r2SCAN+rVV10 predicts that La6As3PSe2 [C2/m, No. 12] has an elastic constant (C44) of 74.0 GPa, an elastic constant (C55) of 36.4 GPa, an elastic constant (C66) of 32.2 GPa, an elastic constant (C15) of 19.7 GPa, an elastic constant (C25) of -10.3 GPa and an elastic constant (C35) of -7.9 GPa.
r2SCAN predicts that PbCu2O2 [C2/c, No. 15] has a mean Bader charge (Pb) of 1.25 e, a mean Bader charge (Cu) of 0.56 e and a mean Bader charge (O) of -1.19 e.